DFT results

Compound, Space group, Case, Method, Remark, Result
zinc blende aluminum arsenide, -, "vacancy–H complex (V_Al–Hᵢ), most stable configuration of each charge state", HSE06 hybrid DFT, it may have changed its form; not checked against measurements, "charge transition level ε(-1/-2) relative to the VBM at -2% biaxial strain in the (001) plane, most favorable defect orientation 1.002 eV"
zinc-blende GaAs, F-43m, "Si on Ga's site next to a vacancy of Ga, in its lowest form at each charge", HSE06 hybrid DFT, the spin is unsure; it may have changed its form, "charge transition level ε(0/-1) relative to the VBM at -2% biaxial strain in the (001) plane, most favorable defect orientation 0.212 eV"